[ωB97M-V/SMD//B3LYP-D4] Ge-H scission by H2O (aq., GeH(SiH3)(OH)-H cluster for SiGe), neat H₂O, direct path not via an adduct, 3 added explicit H₂O (remark: this method missed its lab check; ωB97M-V's barriers for Ge and SiGe are far above those from measured etch rates): gas-phase electronic part of the Gibbs energy barrier at 25 °C = 148.6 kJ/mol, continuum solvation part of the Gibbs energy barrier at 25 °C = -21.2 kJ/mol, zero-point part of the Gibbs energy barrier at 25 °C = -8.5 kJ/mol, thermal enthalpy part of the Gibbs energy barrier at 25 °C = -1.3 kJ/mol, entropic (-TΔS) part of the Gibbs energy barrier at 25 °C = 44.1 kJ/mol
[ωB97M-V/SMD//B3LYP-D4] the aqueous cleavage of the Si-Si bond of Si(OSiH3)(SiH3)(OH)-SiH3 (a cluster model of silicon with oxygen) by HF, 3 further explicit waters, etchant at 1 mol/L, associative path (remark: this method missed its lab check): gas-phase electronic part of the Gibbs energy barrier at 25 °C = 89.8 kJ/mol, continuum solvation part of the Gibbs energy barrier at 25 °C = -76.3 kJ/mol, zero-point part of the Gibbs energy barrier at 25 °C = 6.1 kJ/mol, thermal enthalpy part of the Gibbs energy barrier at 25 °C = -1.9 kJ/mol, entropic (-TΔS) part of the Gibbs energy barrier at 25 °C = 55.0 kJ/mol
[ωB97M-V/SMD//B3LYP-D4] ethylenediamine-assisted hydrolysis of the Si–N bond in the silicon nitride cluster model Si(NH2)3-N(SiH3)2 in aqueous solution, 3 additional explicit water molecules, 1 M etchant, associative mechanism (remark: this method missed its lab check; probably overstates the barrier, as another protonated group would leave first; ωB97M-V's Si-N barriers are far below those from measured etch rates): gas-phase electronic part of the Gibbs energy barrier at 25 °C = 163.8 kJ/mol, continuum solvation part of the Gibbs energy barrier at 25 °C = -70.0 kJ/mol, zero-point part of the Gibbs energy barrier at 25 °C = -9.5 kJ/mol, thermal enthalpy part of the Gibbs energy barrier at 25 °C = -4.2 kJ/mol, entropic (-TΔS) part of the Gibbs energy barrier at 25 °C = 8.6 kJ/mol
[ωB97M-V/SMD//B3LYP-D4] aqueous SiF3-CH(SiH3)2 + H2O reaction (Si–C cleavage, cluster model of SiC or SiCO), 3 additional explicit water molecules, pure water, associative mechanism (remark: this method missed its lab check): gas-phase electronic part of the Gibbs energy barrier at 25 °C = 160.3 kJ/mol, continuum solvation part of the Gibbs energy barrier at 25 °C = -58.3 kJ/mol, zero-point part of the Gibbs energy barrier at 25 °C = -4.6 kJ/mol, thermal enthalpy part of the Gibbs energy barrier at 25 °C = -1.5 kJ/mol, entropic (-TΔS) part of the Gibbs energy barrier at 25 °C = 47.7 kJ/mol